Compound	Functional	Remark	Adatom adsorption energy, E_ads = E(slab+atom) − E(slab) − E(atom) [eV]
single Mo adatom on the Cu_0.75Cr_0.25 top layer of Cu(100)	RPBE	the same calculation in r2SCAN+rVV10 missed its lab check on metal adatoms; functionals disagree on its spin; the added element's arrangement is assumed	-3.203